Calculated properties

According to r²SCAN+U+rVV10, BiCo2GaO5 (P21/c) has a formation energy per atom of -1.48 eV atom⁻¹.
At the DFT-r2SCAN level, monoclinic In₅B₆ (C2/m, No. 12) shows a formation energy per atom of 0.22 eV atom⁻¹.
At the r²SCAN+rVV10 level, monoclinic CoTa₂S₆ (Pm, No. 6) shows a formation energy per atom of -0.98 eV atom⁻¹.
At the r²SCAN+U level, triclinic BaNi₂Cl₆ (P1̄, No. 2) shows a formation energy per atom of -1.65 eV atom⁻¹.
At the DFT-r2SCAN level, Mn2Co4Ga (Amm2) shows a formation energy per atom of -0.18 eV atom⁻¹.
According to r²SCAN+U, orthorhombic Co₂V₂O₇ (Fdd2, No. 43) has a formation energy per atom of -1.99 eV atom⁻¹.
At the r²SCAN+rVV10 level, GeSi2N4 (R-3) shows a formation energy per atom of -0.97 eV atom⁻¹.
At the r²SCAN+rVV10 level, monoclinic Hf₃Te₅ (C2/m, No. 12) (NM calculation) shows a formation energy per atom of -0.90 eV atom⁻¹.
At the r²SCAN+rVV10 level, La2ZnRhSe6 (P21/c) shows a formation energy per atom of -1.44 eV atom⁻¹.
According to DFT-HSE06, monoclinic Ca₃IrO₆ (P2₁/c, No. 14) has a formation energy per atom of -2.14 eV atom⁻¹.
At the DFT-r2SCAN level, rhombohedral Cu₃GaO₆ (R3, No. 146) shows a formation energy per atom of -0.92 eV atom⁻¹.
At the DFT-r2SCAN level, SnGe2 (C2/m) shows a formation energy per atom of 0.04 eV atom⁻¹.